Computed values

ordered Mg0.5Cd0.5Sb2 (space group No. 22), temperature: 300 / Boltzmann equation in PET-MAD, on a structure that the potential relaxed and DFT didn't / wave-like tunneling fraction of κ_L at 300 K from the Boltzmann transport equation with a machine learning potential: 1.92 % / relative weight of the four-phonon channel in the scattering of phonons that carry heat, from MLIP-based Boltzmann transport at 300 K: 14.8 % / phonon MFP at 50% of cumulative κ_L at 300 K from the Boltzmann transport equation with an MLIP: 61.0 nm / lattice contribution to the a-axis thermal conductivity at 300 K (MLFF + BTE): 2.04 W/mK / b-axis lattice thermal conductivity at 300 K (machine-learned interatomic potential, phonon BTE): 2.41 W/mK / lattice thermal conductivity along [001] at 300 K obtained by solving the BTE with MLIP force constants: 2.71 W/mK
Cu3HgZn2InSiTe8 (space group P-4), temperature: 300 / Boltzmann equation in PET-MAD, on a structure that the potential relaxed and DFT didn't / wave-like tunneling fraction of κ_L at 300 K from the Boltzmann transport equation with a machine learning potential: 3.26 % / relative weight of the four-phonon channel in the scattering of phonons that carry heat, from MLIP-based Boltzmann transport at 300 K: 15.6 % / phonon MFP at 50% of cumulative κ_L at 300 K from the Boltzmann transport equation with an MLIP: 102.7 nm / lattice contribution to the a-axis thermal conductivity at 300 K (MLFF + BTE): 3.22 W/mK / b-axis lattice thermal conductivity at 300 K (machine-learned interatomic potential, phonon BTE): 3.22 W/mK / lattice thermal conductivity along [001] at 300 K obtained by solving the BTE with MLIP force constants: 2.67 W/mK
LaMgIO6 (space group P312), temperature: 300 / Boltzmann equation in PET-MAD, on a structure that the potential relaxed and DFT didn't / wave-like tunneling fraction of κ_L at 300 K from the Boltzmann transport equation with a machine learning potential: 2.60 % / relative weight of the four-phonon channel in the scattering of phonons that carry heat, from MLIP-based Boltzmann transport at 300 K: 6.6 % / phonon MFP at 50% of cumulative κ_L at 300 K from the Boltzmann transport equation with an MLIP: 35.8 nm / lattice contribution to the a-axis thermal conductivity at 300 K (MLFF + BTE): 7.52 W/mK / b-axis lattice thermal conductivity at 300 K (machine-learned interatomic potential, phonon BTE): 7.52 W/mK / lattice thermal conductivity along [001] at 300 K obtained by solving the BTE with MLIP force constants: 6.63 W/mK
Lu2HfO5 (space group No. 44), temperature: 300 / Boltzmann equation in PET-MAD, on a structure that the potential relaxed and DFT didn't / wave-like tunneling fraction of κ_L at 300 K from the Boltzmann transport equation with a machine learning potential: 7.36 % / relative weight of the four-phonon channel in the scattering of phonons that carry heat, from MLIP-based Boltzmann transport at 300 K: 6.9 % / phonon MFP at 50% of cumulative κ_L at 300 K from the Boltzmann transport equation with an MLIP: 24.0 nm / lattice contribution to the a-axis thermal conductivity at 300 K (MLFF + BTE): 5.00 W/mK / b-axis lattice thermal conductivity at 300 K (machine-learned interatomic potential, phonon BTE): 3.77 W/mK / lattice thermal conductivity along [001] at 300 K obtained by solving the BTE with MLIP force constants: 5.07 W/mK
Mg2CdPo3 (space group No. 36), temperature: 300 / Boltzmann equation in PET-MAD, on a structure that the potential relaxed and DFT didn't / wave-like tunneling fraction of κ_L at 300 K from the Boltzmann transport equation with a machine learning potential: 1.83 % / relative weight of the four-phonon channel in the scattering of phonons that carry heat, from MLIP-based Boltzmann transport at 300 K: 22.0 % / phonon MFP at 50% of cumulative κ_L at 300 K from the Boltzmann transport equation with an MLIP: 106.2 nm / lattice contribution to the a-axis thermal conductivity at 300 K (MLFF + BTE): 2.95 W/mK / b-axis lattice thermal conductivity at 300 K (machine-learned interatomic potential, phonon BTE): 3.41 W/mK / lattice thermal conductivity along [001] at 300 K obtained by solving the BTE with MLIP force constants: 4.05 W/mK
HfVO3 (space group No. 148), temperature: 300 / Boltzmann equation in PET-OMat, on a structure that the potential relaxed and DFT didn't / wave-like tunneling fraction of κ_L at 300 K from the Boltzmann transport equation with a machine learning potential: 2.00 % / relative weight of the four-phonon channel in the scattering of phonons that carry heat, from MLIP-based Boltzmann transport at 300 K: 3.0 % / phonon MFP at 50% of cumulative κ_L at 300 K from the Boltzmann transport equation with an MLIP: 92.0 nm / lattice contribution to the a-axis thermal conductivity at 300 K (MLFF + BTE): 10.68 W/mK / b-axis lattice thermal conductivity at 300 K (machine-learned interatomic potential, phonon BTE): 10.68 W/mK / lattice thermal conductivity along [001] at 300 K obtained by solving the BTE with MLIP force constants: 10.78 W/mK
Tl2Pb2O3 (space group No. 52), temperature: 300 / Boltzmann equation in PET-MAD, on a structure that the potential relaxed and DFT didn't / wave-like tunneling fraction of κ_L at 300 K from the Boltzmann transport equation with a machine learning potential: 30.98 % / relative weight of the four-phonon channel in the scattering of phonons that carry heat, from MLIP-based Boltzmann transport at 300 K: 13.1 % / phonon MFP at 50% of cumulative κ_L at 300 K from the Boltzmann transport equation with an MLIP: 9.5 nm / lattice contribution to the a-axis thermal conductivity at 300 K (MLFF + BTE): 1.02 W/mK / b-axis lattice thermal conductivity at 300 K (machine-learned interatomic potential, phonon BTE): 0.61 W/mK / lattice thermal conductivity along [001] at 300 K obtained by solving the BTE with MLIP force constants: 0.58 W/mK
Co4Sn6Te3S3 (space group No. 148), temperature: 300 / Boltzmann equation in PET-MAD, on a structure that the potential relaxed and DFT didn't / wave-like tunneling fraction of κ_L at 300 K from the Boltzmann transport equation with a machine learning potential: 14.59 % / relative weight of the four-phonon channel in the scattering of phonons that carry heat, from MLIP-based Boltzmann transport at 300 K: 14.7 % / phonon MFP at 50% of cumulative κ_L at 300 K from the Boltzmann transport equation with an MLIP: 47.5 nm / lattice contribution to the a-axis thermal conductivity at 300 K (MLFF + BTE): 1.28 W/mK / b-axis lattice thermal conductivity at 300 K (machine-learned interatomic potential, phonon BTE): 1.28 W/mK / lattice thermal conductivity along [001] at 300 K obtained by solving the BTE with MLIP force constants: 1.44 W/mK
BaPbIn12Te20 (space group No. 5), temperature: 300 / Boltzmann equation in PET-MAD, on a structure that the potential relaxed and DFT didn't / wave-like tunneling fraction of κ_L at 300 K from the Boltzmann transport equation with a machine learning potential: 12.94 % / relative weight of the four-phonon channel in the scattering of phonons that carry heat, from MLIP-based Boltzmann transport at 300 K: 9.4 % / phonon MFP at 50% of cumulative κ_L at 300 K from the Boltzmann transport equation with an MLIP: 58.8 nm / lattice contribution to the a-axis thermal conductivity at 300 K (MLFF + BTE): 0.75 W/mK / b-axis lattice thermal conductivity at 300 K (machine-learned interatomic potential, phonon BTE): 0.44 W/mK / lattice thermal conductivity along [001] at 300 K obtained by solving the BTE with MLIP force constants: 0.69 W/mK
CuIrO2 (space group No. 194), temperature: 300, grain: 50 / Boltzmann equation in PET-MAD, on a structure that the potential relaxed and DFT didn't / wave-like tunneling fraction of κ_L at 300 K from the Boltzmann transport equation with a machine learning potential: 0.89 % / relative weight of the four-phonon channel in the scattering of phonons that carry heat, from MLIP-based Boltzmann transport at 300 K: 15.0 % / phonon MFP at 50% of cumulative κ_L at 300 K from the Boltzmann transport equation with an MLIP: 46.6 nm / lattice contribution to the a-axis thermal conductivity at 300 K (MLFF + BTE): 24.41 W/mK / b-axis lattice thermal conductivity at 300 K (machine-learned interatomic potential, phonon BTE): 24.41 W/mK / lattice thermal conductivity along [001] at 300 K obtained by solving the BTE with MLIP force constants: 19.40 W/mK
V2O5 (divanadium pentoxide) (space group No. 12), temperature: 300 / Boltzmann equation in PET-MAD, on a structure that the potential relaxed and DFT didn't / wave-like tunneling fraction of κ_L at 300 K from the Boltzmann transport equation with a machine learning potential: 7.62 % / relative weight of the four-phonon channel in the scattering of phonons that carry heat, from MLIP-based Boltzmann transport at 300 K: 16.2 % / phonon MFP at 50% of cumulative κ_L at 300 K from the Boltzmann transport equation with an MLIP: 13.3 nm / lattice contribution to the a-axis thermal conductivity at 300 K (MLFF + BTE): 4.48 W/mK / b-axis lattice thermal conductivity at 300 K (machine-learned interatomic potential, phonon BTE): 7.51 W/mK / lattice thermal conductivity along [001] at 300 K obtained by solving the BTE with MLIP force constants: 1.98 W/mK; vs measured: V2O5 (Pmmn): thermal conductivity 4.4 W/(m K) (298 K)
CdIn2SnP4 (space group No. 82), temperature: 300 / Boltzmann equation in PET-MAD, on a structure that the potential relaxed and DFT didn't / wave-like tunneling fraction of κ_L at 300 K from the Boltzmann transport equation with a machine learning potential: 0.37 % / relative weight of the four-phonon channel in the scattering of phonons that carry heat, from MLIP-based Boltzmann transport at 300 K: 18.7 % / phonon MFP at 50% of cumulative κ_L at 300 K from the Boltzmann transport equation with an MLIP: 448.4 nm / lattice contribution to the a-axis thermal conductivity at 300 K (MLFF + BTE): 26.39 W/mK / b-axis lattice thermal conductivity at 300 K (machine-learned interatomic potential, phonon BTE): 26.39 W/mK / lattice thermal conductivity along [001] at 300 K obtained by solving the BTE with MLIP force constants: 25.00 W/mK